{"formula": "BaAuAs", "sg": "P6₃/mmc", "xc": "DFT (PBEsol)", "calculated energy separation between the highest filled and lowest empty states [eV]": 0.000}